Computed values

DFT-r2SCAN predicts that YO (yttrium(II) oxide) (Fm-3m, cubic) has a mass density of 6.32 g/cm³, an energy above the lowest-energy combination of other phases of 233 meV atom⁻¹, a cohesive energy (E_coh) of 6.47 eV per atom and a D(EF) of 0.39 per eV per atom.